DFT results

[ωB97M-V/C-PCM//B3LYP-D4] aqueous oxalic acid attack breaking the Hf-O bond of Hf(OH)3-OHf(OH)3 (HfO2 cluster model), 3 further explicit waters, etchant at 1 mol/L, a path on which the metal first binds the new group (remark: this method missed its lab check; the metal has fewer neighbors than in many solids, so may react far more easily than its film; the metal may hold too few waters; ωB97M-V's barriers on metals are below measured ones; forms with a further bridge, which can be much lower, were left out): Gibbs energy barrier at 25 °C (largest rise from the reactants or any minimum reached first, even off the path) = 54.5 kJ/mol, log10 of the Eyring rate per bond in s⁻¹ (25 °C, 1 mol/L of etchant) = 3.2
[r²SCAN+rVV10 on rev-vdW-DF2 geometries] bare hexagonal La2O3(0001), ordered monolayer of the sulfonic acid C6H6O3S (R-SO3H → RSO3* + H*, R = phenyl, H* on a surface anion), 2.99 molecules per nm², 2 per cell (remark: this kind of calculation missed its lab check; such changes were mostly too negative; includes a rearrangement of the surface): change in work function on coating (the step in the vacuum level, with no band bending) = -1.66 eV
[ωB97X-D3(BJ)] gas-phase ligand exchange Al(CH3CH(CH3)O)(CH3)2 + SiCl(CH3)3 → Al(CH3CH(CH3)O)(CH3)Cl + Si(CH3)4: Al-Cl distance (new bond in the first product) = 2.11 Å, Al-Cl Mayer bond order (new bond in the first product) = 1.14, Hirshfeld charge on the Al in the first product = 0.60 e, Si-C distance (new bond in the second product) = 1.88 Å, Si-C Mayer bond order (new bond in the second product) = 1.12, Hirshfeld charge on the Si in the second product = 0.39 e
[rev-vdW-DF2] Mo(PhEt)2 adsorbed on Mo(110) precovered with 9.1 CO per nm², 1.75 nm² cell, PhEt: ethylbenzene (remark: this method missed its lab check on clean surfaces; includes a transfer of charge that depends on the cell, and is probably overstated): adsorption energy (negative if bound) = -2.04 eV
[HSE06] β-Si3N4 (P63/m), Bi on Si's site, charge 0, spin 1/2, about Cs symmetry, nucleus: Si with 4 N at 1.71 to 1.73 Å, 4.22 Å from the atom with the most spin, mean of 2 alike (remark: this charge is never the stable one; the isotropic part lacks core polarization): principal ²⁹Si hyperfine value (smallest in size) = -5.73 MHz, principal ²⁹Si hyperfine value (middle in size) = -5.78 MHz, principal ²⁹Si hyperfine value (largest in size) = -7.10 MHz
[r2SCAN] zirconium (Zr) (P63/mmc), Sb diffusion by exchange with a vacancy, on Zr's site, paired with a vacancy of Zr (remark: this method missed its lab check on differences between solutes): activation energy of diffusion with equilibrium vacancies = 3.10 eV, activation energy of diffusion at a fixed vacancy concentration = 0.80 eV
[B3LYP-D4/C-PCM] aqueous-phase HCl attack that cleaves the In–O bond of the In-silicate model cluster In(OH)2(H2O)-OSi(OH)3, 3 further explicit waters, etchant at 1 mol/L, its parts already together, a path on which the metal first binds the new group (remark: this method missed its lab check; the metal has fewer neighbors than in many solids, so may react far more easily than its film; the metal may hold too few waters; ωB97M-V's barriers on metals are below measured ones; forms with a further bridge, which can be much lower, were left out): Gibbs energy rise at 25 °C (between the two points that set ωB97M-V's barrier) = 24.1 kJ/mol
[r²SCAN+rVV10] HfF4(-111), reaction Hf(acac)4* → Hf vacancy + Hf(acac)4(g) at a top Hf atom (originally bonded to 6 F), 1.78 nm² cell (remark: not checked against measurements; a state may be metastable; crowded by its periodic images): desorption energy of the etch product = 3.48 eV